Calculated properties

Within r2SCAN meta-GGA, S at the W Σ3 (111) symmetric tilt GB with [11̄0] tilt axis (bcc) (on the W site under the strongest compression, 1 solute/0.70 nm²) (remark: this method missed its lab check) is found to have an energy change on moving the solute from a substitutional site in bulk W to the segregation site of -2.45 eV.